Calculated properties

RPBE//rev-vdW-DF2 predicts that an adlayer of atomic N on Si-terminated Mo5Si3(110) (1.01 nm² cell) (remark: not checked against measurements; lies above a mixture of thinner and denser layers in rev-vdW-DF2) has an E_form per adsorbate (mean, 4.0 nm⁻², N2(g) reference) of -0.36 eV, an E_form per adsorbate (mean, 6.0 nm⁻², N2(g) reference) of -0.26 eV and an E_form per adsorbate (mean, 8.0 nm⁻², N2(g) reference) of -0.17 eV.

rev-vdW-DF2 gives atomic fluorine adsorbed as a layer on Cu(111) (slab area 0.9 × 10⁻¹⁴ cm² per cell) an E_form per adsorbate (mean, 15.5 nm⁻², F2(g) reference) of -2.29 eV and an E_form per adsorbate (mean, 17.7 nm⁻², F2(g) reference) of -2.08 eV.

r2SCAN+rVV10//rev-vdW-DF2 gives a layer of P adatoms on Si-terminated IrSi (011) (axes b < a < c) (slab area 1.57 × 10⁻¹⁴ cm² per cell) (remark: not checked against measurements; the surface itself rearranges; lies above a mixture of thinner and denser layers in rev-vdW-DF2) an average formation energy per adsorbate with respect to PH3 and H2 gases, 11.4 adsorbates/nm² of -0.79 eV.

optB88-vdW//rev-vdW-DF2 predicts that an adlayer of atomic F on Al-terminated γ-TiAl(110) (1.37 nm² cell) (remark: not checked against measurements; lies above a mixture of thinner and denser layers in rev-vdW-DF2) has an E_form per adsorbate (mean, 4.4 nm⁻², F2(g) reference) of -4.48 eV.

optB88-vdW//rev-vdW-DF2 gives SiH3 adlayer on Si-terminated CoSi2(111) (slab area 1.12 × 10⁻¹⁴ cm² per cell) (remark: not checked against measurements) an average formation energy per adsorbate with respect to SiH4 and H2 gases, 0.9 adsorbates/nm² of -0.81 eV, an average formation energy per adsorbate with respect to SiH4 and H2 gases, 1.8 adsorbates/nm² of -0.82 eV, an average formation energy per adsorbate with respect to SiH4 and H2 gases, 2.7 adsorbates/nm² of -0.76 eV, an average formation energy per adsorbate with respect to SiH4 and H2 gases, 3.6 adsorbates/nm² of -0.71 eV, an average formation energy per adsorbate with respect to SiH4 and H2 gases, 4.5 adsorbates/nm² of -0.68 eV and an average formation energy per adsorbate with respect to SiH4 and H2 gases, 5.4 adsorbates/nm² of -0.60 eV.

rev-vdW-DF2 predicts that atomic silicon adsorbed as a layer on Ru(10-15) (slab area 1.35 × 10⁻¹⁴ cm² per cell) (remark: at best metastable in rev-vdW-DF2) has an average formation energy per adsorbate with respect to SiH4 and H2 gases, 23.6 adsorbates/nm² of -0.61 eV.

optB88-vdW//rev-vdW-DF2 predicts that Al(CH3)(ads) on θ-phase CuAl2(001), Al termination (slab area 1.46 × 10⁻¹⁴ cm² per cell) (remark: not checked against measurements; the surface itself rearranges; lies above a mixture of thinner and denser layers in rev-vdW-DF2) has a ΔE_f per adsorbate at 2.7 nm^-2 vs. Al(s), CH4(g), H2(g), mean of -0.03 eV and a ΔE_f per adsorbate at 4.1 nm^-2 vs. Al(s), CH4(g), H2(g), mean of 0.00 eV.

rev-vdW-DF2 gives atomic fluorine adsorbed as a layer on Mo(321) (slab area 1.11 × 10⁻¹⁴ cm² per cell) an E_form per adsorbate (mean, 0.9 nm⁻², F2(g) reference) of -4.63 eV, an E_form per adsorbate (mean, 3.6 nm⁻², F2(g) reference) of -4.63 eV, an E_form per adsorbate (mean, 5.4 nm⁻², F2(g) reference) of -4.59 eV, an E_form per adsorbate (mean, 7.2 nm⁻², F2(g) reference) of -4.43 eV, an E_form per adsorbate (mean, 10.8 nm⁻², F2(g) reference) of -4.24 eV and an E_form per adsorbate (mean, 16.2 nm⁻², F2(g) reference) of -3.92 eV.